With HISS, we obtain for PdPt3Si8 (C2/m, No. 12) an energy of mixing from PtSi2 and PdSi2 in the Pnnm structure of 1.926 meV/atom.